Computed values

crystal  symmetry  case  method  remark  result
MnNi₅  C2/m  -  MACE-MPA-0 (machine-learned potential)  -  shear modulus (Hill average) 88.53 GPa; Young's modulus (Hill average) 227.8 GPa; Poisson's ratio (Hill average) 0.286; longitudinal speed of sound in a polycrystal 5.877 km/s; transverse speed of sound in a polycrystal 3.215 km/s; elastic Debye temperature 476.2 K
RbHgNO₃Cl₂  P6₃/mmc  -  SevenNet-l3i5 (machine-learned potential)  -  shear modulus (Hill average) 4.41 GPa; Young's modulus (Hill average) 12.01 GPa; elastic constant C11 24.00 GPa; elastic constant C12 14.20 GPa; elastic constant C13 9.67 GPa; elastic constant C33 18.46 GPa
MgZn2SeTe2  P3m1  -  PET-OMAD-S (machine-learned potential)  -  shear modulus (Hill average) 18.77 GPa; Young's modulus (Hill average) 49.58 GPa; elastic constant C11 73.63 GPa; elastic constant C12 32.50 GPa; elastic constant C13 28.96 GPa; elastic constant C33 88.36 GPa
AgCo4Ni3  P3m1  -  PET-OMat-S (machine-learned potential)  -  shear modulus (Hill average) 73.94 GPa; Young's modulus (Hill average) 194.6 GPa; elastic constant C11 301.0 GPa; elastic constant C12 143.0 GPa; elastic constant C13 95.26 GPa; elastic constant C33 316.9 GPa
Ni7Pb  Fm-3m  -  PET-OMat-S (machine-learned potential)  -  shear modulus (Hill average) 61.82 GPa; Young's modulus (Hill average) 165.1 GPa; elastic constant C11 216.8 GPa; elastic constant C12 142.3 GPa; elastic constant C44 86.80 GPa; Poisson's ratio (Hill average) 0.335
Y₆Fe₄AgAu  I4/mmm  -  MACE-MPA-0 (machine-learned potential)  -  shear modulus (Hill average) 28.77 GPa; Young's modulus (Hill average) 72.29 GPa; elastic constant C11 83.65 GPa; elastic constant C12 25.17 GPa; elastic constant C13 34.66 GPa; elastic constant C33 89.86 GPa
CaPdGaGe  R3m  -  PET-MAD-S 1.6 (machine-learned potential)  -  shear modulus (Hill average) 24.93 GPa; Young's modulus (Hill average) 66.81 GPa; elastic constant C11 127.6 GPa; elastic constant C12 85.70 GPa; elastic constant C13 37.06 GPa; elastic constant C33 85.57 GPa
Au₂Ag₄Sn₃  P1̄  -  PET-OMAD-S (machine-learned potential)  -  shear modulus (Hill average) 16.74 GPa; Young's modulus (Hill average) 47.04 GPa; Poisson's ratio (Hill average) 0.405; longitudinal speed of sound in a polycrystal 3.070 km/s; transverse speed of sound in a polycrystal 1.228 km/s; elastic Debye temperature 153.5 K
CdHg₂Zn₂Se₅  R3m  -  MACE-MPA-0+D3(BJ) (machine-learned potential)  -  shear modulus (Hill average) 14.07 GPa; Young's modulus (Hill average) 38.68 GPa; elastic constant C11 68.60 GPa; elastic constant C12 42.16 GPa; elastic constant C13 36.29 GPa; elastic constant C33 96.97 GPa
Sc2Pd3Au4  C2/m  -  PET-MAD-S 1.6 (machine-learned potential)  -  shear modulus (Hill average) 39.02 GPa; Young's modulus (Hill average) 105.5 GPa; Poisson's ratio (Hill average) 0.351; longitudinal speed of sound in a polycrystal 3.615 km/s; transverse speed of sound in a polycrystal 1.731 km/s; elastic Debye temperature 225.5 K
Bi₃SbSe₃  P2₁/m  -  PET-OMAD-S (machine-learned potential)  -  shear modulus (Hill average) 13.51 GPa; Young's modulus (Hill average) 34.43 GPa; Poisson's ratio (Hill average) 0.274; longitudinal speed of sound in a polycrystal 2.422 km/s; transverse speed of sound in a polycrystal 1.350 km/s; elastic Debye temperature 141.7 K
TiMnIrPt  Pmmm  -  r²SCAN  doubtful  shear modulus (Hill average) 100.1 GPa; Young's modulus (Hill average) 259.8 GPa; orbital moment of the most magnetic element 0.023 μB; Poisson's ratio (Hill average) 0.298; longitudinal speed of sound in a polycrystal 5.004 km/s; transverse speed of sound in a polycrystal 2.684 km/s
Mg₃Hg₃Se₅Te  P3m1  -  PET-OMat-S+D3(BJ) (machine-learned potential)  -  shear modulus (Hill average) 12.84 GPa; Young's modulus (Hill average) 35.21 GPa; elastic constant C11 67.75 GPa; elastic constant C12 36.95 GPa; elastic constant C13 32.93 GPa; elastic constant C33 69.23 GPa
TiV2N  P4/nmm  -  PET-OMat-S (machine-learned potential)  -  shear modulus (Hill average) 76.35 GPa; Young's modulus (Hill average) 203.0 GPa; elastic constant C11 330.5 GPa; elastic constant C12 142.4 GPa; elastic constant C13 131.2 GPa; elastic constant C33 317.7 GPa
CoRh₄Ni₂Cu  P4mm  in the unit cell of CoPt₄Ni₂Cu  PET-OMat-S (machine-learned potential)  -  shear modulus (Hill average) 70.85 GPa; Young's modulus (Hill average) 182.1 GPa; elastic constant C11 241.7 GPa; elastic constant C12 76.18 GPa; elastic constant C13 114.7 GPa; elastic constant C33 179.0 GPa
MnAu₄Mg₃  I4/mmm  -  MACE-MPA-0 (machine-learned potential)  -  shear modulus (Hill average) 28.26 GPa; Young's modulus (Hill average) 76.31 GPa; elastic constant C11 139.5 GPa; elastic constant C12 37.57 GPa; elastic constant C13 77.10 GPa; elastic constant C33 100.3 GPa